| crystal | symmetry | case | functional | remark | ΔE_f [eV] |
|---|---|---|---|---|---|
| NbHf4C2N3 | I4mm | neutral C vacancy (next to 2 Hf and 4 Nb), 50-atom cell, chemical potentials of the pure elements | MS-B86bl | doubtful: it includes the strain energy of another functional's geometry | 0.66 |
| platinum indium phosphide (Pt4InP) | P4/mmm | neutral P-on-In antisite defect, 24-atom cell, chemical potentials of the pure elements | LAK | doubtful: it includes the strain energy of another functional's geometry | 1.30 |
| scandium copper gallium oxide (ScCu4Ga3O8) | P2/m | neutral O vacancy (site 2 of 4), 32-atom cell, chemical potentials of the pure elements | DFT-PBEsol | - | 4.64 |
| MnSrTeO6 | P312 | neutral O interstitial, 27-atom cell, chemical potentials of the pure elements | DFT-r2SCAN | - | 1.81 |